Computed values

lanthanum selenide La<sub>3</sub>Se<sub>4</sub> in I-43d, (321) slab
functional: r²SCAN
surface energy: 0.65 J m⁻²

Bi4As3Te in Pm, (10-1) surface
functional: r2SCAN+rVV10
surface energy: 0.39 J m⁻²

Zr<sub>2</sub>Ni<sub>2</sub>In intermetallic in P4/mbm, (110) slab, treated as non-magnetic
functional: r²SCAN
surface energy: 1.90 J m⁻²

Pb3V2O8 in R-3m, (11-20) surface
functional: r²SCAN
surface energy: 0.36 J m⁻²

Hf<sub>3</sub>Al intermetallic in P6<sub>3</sub>/mmc, (0001) slab
functional: r²SCAN
surface energy: 1.98 J m⁻²

neodymium zirconium titanium oxide Nd<sub>4</sub>Zr<sub>3</sub>TiO<sub>14</sub> in R-3m, (11-20) slab
functional: r²SCAN
surface energy: 1.26 J m⁻²

Ruddlesden–Popper Sr3Ti2O7 in I4/mmm, (110) surface
functional: r2SCAN+U
surface energy: 1.10 J m⁻²

neodymium ruthenium oxide Nd<sub>2</sub>Ru<sub>2</sub>O<sub>7</sub> in Fd-3m, (211) slab
functional: r²SCAN
remark: may be polar
surface energy: 1.57 J m⁻²

scandium indium gallium oxide ScIn<sub>28</sub>Ga<sub>3</sub>O<sub>48</sub> in P-1, (11-1) slab
functional: r²SCAN
surface energy: 1.00 J m⁻²

MgRh<sub>3</sub> intermetallic in Imm2, (010) slab
functional: GGA-PBEsol
surface energy: 2.18 J m⁻²

scandium tin oxide ScSnO<sub>2</sub> in R-3m, (01-12) slab
functional: r²SCAN
surface energy: 0.81 J m⁻²

strontium zirconium oxide Sr<sub>6</sub>ZrO<sub>8</sub> in Fm-3m, (210) slab
functional: r²SCAN
surface energy: 1.05 J m⁻²

ZrFeCo intermetallic in Imma, (121) slab
functional: r²SCAN
surface energy: 2.33 J m⁻²

PtGe2 in Pnnm, (010) surface
functional: GGA-PBEsol
surface energy: 1.28 J m⁻²

Ca<sub>8</sub>Ti<sub>7</sub>SiO<sub>24</sub>(121) slab in I4/m
functional: r²SCAN
surface energy: 1.16 J m⁻²

magnesium beryllium telluride MgBe<sub>2</sub>Te<sub>3</sub> in Cmc2<sub>1</sub>, (310) slab
functional: r²SCAN
surface energy: 0.35 J m⁻²

Mg7Tl5 in Cmmm, (100) surface
functional: r2SCAN+rVV10
surface energy: 0.60 J m⁻²

Mg17Al12 in I-43m, (211) surface
functional: r²SCAN
surface energy: 0.83 J m⁻²

Ni3Sn-type ZrNi<sub>3</sub>(10-11) slab, treated as non-magnetic
functional: r²SCAN
surface energy: 2.54 J m⁻²

CuCr2O4 in I41/amd, (211) surface
functional: r2SCAN+U
remark: may be polar
surface energy: 1.62 J m⁻²

NbPd<sub>6</sub>In intermetallic in P4/mmm, (112) slab
functional: r²SCAN
surface energy: 1.62 J m⁻²

BaPbGeO<sub>4</sub>(120) slab in P2<sub>1</sub>2<sub>1</sub>2<sub>1</sub>
functional: r²SCAN
surface energy: 0.59 J m⁻²

HfNi4Au in F-43m, (100) surface, no spin
functional: GGA-PBEsol
surface energy: 2.54 J m⁻²

Ti5Si4 in P41212, (100) surface
functional: GGA-PBEsol
surface energy: 2.31 J m⁻²